HSE06@PBE gives K2AgSbBr6 (Fm-3m) a theoretical minimum direct band gap of 2.716 eV. LDA gives PbZnTe2 (P3m1) a formation energy of -0.2 eV per atom. PBEsol gives Ta2Nb5C7 (C2/m) (lattice parameters set to Ta2Nb5N7 values) an average nearest-neighbor distance ⟨d_NN⟩ of 2.175 Å and a ⟨d_NN⟩ (C site, 6-fold coordination) of 2.191 Å. MACE-MPA-0 (machine-learned potential) gives Na2H8AsPO10 (Pm) (at 9 gigapascals) an average volume per atom of 9 Å³ per atom. PET-MAD-S 1.6 (machine-learned potential) predicts that Ga2AlAs2P (I-4m2) has a formation energy of -0.5 eV per atom. MACE-MPA-0 (machine-learned potential) gives C5SnN8 (I-4) (at 9 gigapascals) an average volume per atom of 9 Å³ per atom. SevenNet-l3i5 (machine-learned potential) gives TiPtSi (Pnma) a bulk modulus of 188 GPa. PBE predicts that Ga2ScN3 (P6_3mc) has a bulk modulus of 154 GPa.